- Co at the Σ19 (331)[1-10] symmetric tilt CSL boundary in fcc Cu, on Cu sites, solute coverage 0.9 atoms/nm²: r2SCAN (remark: the solute's site lies off the boundary plane) nearest-neighbor Co-Cu distance (shortest) 2.44 Å, solute-induced expansion normal to the boundary (relative to the clean boundary) 0.00 Å